Calculated properties

Eu3Sc2O7 [Cmc21] by r²SCAN => magnetic moment 0.5 μB per atom
Ti2Ni2IrCuAl2 [P-4m2] by r²SCAN => magnetic moment 0.0 μB per atom
Cr4Si2O7Br2 [Pc] by r2SCAN+U => magnetic moment 0.0 μB per atom
La2N [P-3m1] by r2SCAN+rVV10 => magnetic moment 0.0 μB per atom